Calculated properties

europium(III) tungstate (Eu2W3O12) (C2/c) / r²SCAN / valence band edge splitting ΔE_v between spin channels 0.17 eV / opposite-spin conduction band edge above the CBM 3.56 eV
RbCmP4O12 (C2/c) / r²SCAN / valence band edge splitting ΔE_v between spin channels 0.64 eV / opposite-spin conduction band edge above the CBM 0.59 eV
Ca2 Mn1 O6 Pu1 (R-3) / r2SCAN+U / valence band edge splitting ΔE_v between spin channels 1.34 eV / opposite-spin conduction band edge above the CBM 1.09 eV
Br6 K1 Tl2 U1 (R3) / r2SCAN+U / valence band edge splitting ΔE_v between spin channels 1.96 eV / opposite-spin conduction band edge above the CBM 0.12 eV